trigonal Cu2GaInO4 (space group #164) / revPBE / calculated band gap 0.36 eV
tetragonal GaIn2N4Sc (space group #82), +0.8% biaxial strain in the (100) plane / DFT-PBE / calculated band gap 1.70 eV
Li2ClBr (space group R-3m), +0.75% shear strain between [1-100] and [0001] / HSE06@PBE / calculated band gap 6.11 eV
tetragonal O5WZr (space group #107), on the lattice of TiWO5 / PBE0 / calculated band gap 3.71 eV
monoclinic O4SiSn (space group #4), +1% biaxial strain in the (010) plane / DFT-PBEsol / calculated band gap 2.40 eV
In2GaAlN4 (space group P21), +3% shear strain between [100] and [010] / DFT-PBEsol / calculated band gap 0.77 eV
ZrWC (space group Fmmm) / r2SCAN+rVV10 / calculated band gap 0.00 eV
cubic C3GeSn4 (space group #215) / DFT-HSE06 / calculated band gap 0.00 eV
rhombohedral SSb2SeTe (space group #160), +1.5% biaxial strain in the (0001) plane / GW (G0W0 from PBE) / calculated band gap 0.49 eV
monoclinic N5Ti3Zr2 (space group #12), at 3 GPa / SCAN / calculated band gap 0.00 eV
trigonal C6GeSi5 (space group #156), -1.5% biaxial strain in the (0001) plane / HSE06@PBE / calculated band gap 2.58 eV
rhombohedral Bi2Ge2Te5 (space group #160) / rSCAN / calculated band gap 0.34 eV
Ge3Si5 (space group P3m1), +1.12% shear strain between [1-100] and [0001] / PBE0 / calculated band gap 1.84 eV
LiCH3O3 (space group Pna21), -1.5% biaxial strain in the (001) plane / optB88-vdW / calculated band gap 5.19 eV
InAlO3 (space group R32) / HSE06@PBE / calculated band gap 3.91 eV
tetragonal CaSc2Si2 (space group #99) / GW (G0W0 from PBEsol) / calculated band gap 0.66 eV